First-principles data

Formula & Case & Method & Remark & Result \\
\hline
ZnS (wurtzite), Ca content 41.7% of cation sites & zero pressure, one Zn$_{28}$Ca$_{20}$S$_{48}$ SQS, single-domain state & DFT-LDA & not checked against measurements & piezoelectric constant d33,f of a clamped film (along c) 22.42 pm/V \\
polar orthorhombic (Pca21) ZrO2 with Sn on 6.25% of the cation sites & (111) film at -2% biaxial strain, one quasi-random Zr30Sn2O64 cell, single domain, axis 1 the long one and 3 along the polarization as counted from fluorite & DFT-LDA & not checked against measurements & piezoelectric constant d33,f of a clamped film (along its normal) -3.12 pm/V \\
vacancy-compensated ZrO$_2$:Al (space group Pca21, 12.5 at.% Al on a cation basis, 3.12% of O sites empty, dopants filling neighboring cation planes ⊥ c in turn) & stress-free Zr$_{28}$Al$_4$O$_{62}$ cell, monodomain, 1 = long axis, 3 = polarization direction with fluorite as the nonpolar reference & r2SCAN meta-GGA & not checked against measurements; the polar phase is strongly distorted & piezoelectric constant d33,f of a clamped film (along c) -3.23 pm/V \\
polar orthorhombic (Pca21) Hf0.5Zr0.5O2 with Ti on 12.5% of the cation sites & (111) film at -2% biaxial strain, one quasi-random Hf14Zr14Ti4O64 cell, single domain, axis 1 the long one and 3 along the polarization as counted from fluorite & r2SCAN meta-GGA & not checked against measurements & piezoelectric constant d33,f of a clamped film (along its normal) -4.58 pm/V \\
polar o-HfO$_2$ with 6.25% of the cations replaced by Lu and 1.56% of the O sites left vacant as compensation & (001)-oriented film, ε = -2% (biaxial), one Hf$_{30}$Lu$_2$O$_{63}$ special quasirandom structure, monodomain, x1 along the long cell axis, x3 along P referenced to fluorite & r2SCAN+rVV10 & not checked against measurements & piezoelectric constant d33,f of a clamped film (along its normal) -1.76 pm/V \\
ZnO (wurtzite), Ca content 25% of cation sites & (0001) thin film under -2% biaxial strain, one quasirandom Zn$_{36}$Ca$_{12}$O$_{48}$ supercell, monodomain state & r2SCAN+rVV10 & this method missed its lab check & piezoelectric constant d33,f of a clamped film (along its normal) 8.97 pm/V \\
polar orthorhombic (Pca21) HfO2 with La on 12.5% of the cation sites and compensating vacancies on 3.12% of the O sites & (001) film at +2% biaxial strain, one quasi-random Hf28La4O62 cell, single domain, axis 1 the long one and 3 along the polarization as counted from fluorite & r2SCAN meta-GGA & not checked against measurements; the polar phase is strongly distorted & piezoelectric constant d33,f of a clamped film (along its normal) -5.09 pm/V \\